{"formula": "Mg3Pd2AuH3", "sg": "P-3m1", "xc": "r²SCAN, Reuss's bound at 300 K", "r2SCAN Reuss-averaged bulk modulus at 300 K [GPa]": 81}